Task: estimate the optB88-vdW//rev-vdW-DF2 result for the bond scission of adsorbed CHCHCO that gives CCHCO* and H* on rhodium (111) (remark: not checked against measurements).
Answer: ΔEr (each adsorbed species calculated separately) 0.04 eV

Task: estimate the RPBE//rev-vdW-DF2 result for the reaction Al(iPr-amd)(CH3)2* → Al(CH3)2* + iPr-amd* on Al-terminated θ-CuAl2(001) (iPr-amd: N,N'-diisopropylacetamidinate) (remark: this method puts whole depositions too far uphill).
Answer: ΔEr (each adsorbed species calculated separately) -0.82 eV

Q: What does r2SCAN+rVV10//rev-vdW-DF2 give for the reaction PhEt* → cyclo[C(CH2CH2)CHCHCHCHCH]* + H* on Ru(10-15) (PhEt: ethylbenzene) (remark: not checked against measurements)?
A: The ΔEr (each adsorbed species calculated separately) is -0.39 eV.

Q: What does RPBE//rev-vdW-DF2 give for Zn(C2H5)(a) + MoO2F2(a) → Zn(C2H5)F(a) + MoO2F(a) on a Mo(110) surface (remark: this method puts whole depositions too far uphill)?
A: The ΔEr (each adsorbed species calculated separately) is 0.75 eV.

Task: estimate the r2SCAN+rVV10//rev-vdW-DF2 result for the reaction CuO(cod)* → Cu(cod)* + O* on Cu(111) (cod: 1,5-cyclooctadiene) (remark: this method puts whole depositions too far uphill).
Answer: ΔEr (each adsorbed species calculated separately) 0.16 eV

Q: What does optB88-vdW//rev-vdW-DF2 give for Al(N(CH3)2)3Cl(ad) → Al(N(CH3)2)3(ad) + Cl(ad) on RuAl(100) (Al-terminated) (remark: this method puts whole depositions too far uphill)?
A: The ΔEr (each adsorbed species calculated separately) is 0.12 eV.

Q: What does rev-vdW-DF2 give for HCN* dissociation to CH* + N* on the NiAl(110) surface exposing both Al and Ni (remark: not checked against measurements)?
A: The ΔEr (each adsorbed species calculated separately) is -0.12 eV.

Q: What does rev-vdW-DF2 give for the reaction Zn(C2H5)* + IrF6* → Zn(C2H5)F* + IrF5* on Ir(111) (remark: this method puts whole depositions too far uphill)?
A: The ΔEr (each adsorbed species calculated separately) is -0.92 eV.

Task: estimate the rev-vdW-DF2 result for the reaction SiCl* + H* → HCl* + Si* on Ni/Si-terminated NiSi(111) (remark: not checked against measurements).
Answer: ΔEr (each adsorbed species calculated separately) 1.51 eV

Q: What does RPBE//rev-vdW-DF2 give for breakdown of Ti(HI)(NH)I3 already adsorbed on N/Ti-terminated TiN(100) into Ti(NH)I3* and HI* (remark: this method puts whole depositions too far uphill)?
A: The ΔEr (each adsorbed species calculated separately) is -0.04 eV.

Q: What does rev-vdW-DF2 on r2SCAN+rVV10 geometries give for the reaction Si-O + HF → Si-F + H-O of one molecule with one Si-O bond in BPSG oxide with atomic ratios B/Si = 3/14 and P/Si = 2/14 (simulation cell Si28B6P4O75) (at a typical Si–O–Si linkage of 143°, breaking bond 1.62 Å, target Si bonded to 4 O, leaving O to 2 Si) (remark: the same calculation in r2SCAN+rVV10 missed its lab check on reaction energies; the glass is a bond-switching model)?
A: The reaction energy relative to the gas-phase molecule and the pristine glass (negative = exothermic) is -0.02 eV.

Task: estimate the RPBE//rev-vdW-DF2 result for the reaction Ir(cyclo[CCHCHCHCH])(CO)2* → Ir(CO)2* + cyclo[CCHCHCHCH]* on Si-terminated IrSi(011) (axes b < a < c) (remark: this method puts whole depositions too far uphill).
Answer: ΔEr (each adsorbed species calculated separately) -0.37 eV